compound, space group, functional, G [GPa], elastic modulus (E) [GPa], Poisson's coefficient ν, mass density [g/cm^3], bulk modulus [GPa], universal anisotropy factor AU
NbRh6Sn, P4/mmm, DFT-r2SCAN, 123, 315, 0.28, 11.6, 244, 0.32
intermetallic TiCo₄Al₃, #139, DFT-r2SCAN, 123, 299, 0.22, 6.39, 176, 0.19
CmTaO₄, #13, DFT-r2SCAN, 69.7, 182, 0.31, 10.4, 153, 0.30
Au₄GeP₁₀, #160, DFT-r2SCAN, 46.1, 118, 0.29, 6.82, 92.0, 0.75
Ni2Ge, P-62m, DFT-r2SCAN, 57.5, 156, 0.36, 9.00, 168, 2.4
CaSc2S4, Pnma, DFT-r2SCAN, 40.9, 104, 0.27, 2.95, 76.4, 0.21
intermetallic Fe₃Pt₄Ag, #123, DFT-r2SCAN, 68.3, 184, 0.35, 15.1, 199, 0.65
titanium iron arsenide (Ti₂FeAs), #11, DFT-r2SCAN, 46.0, 123, 0.34, 6.19, 128, 14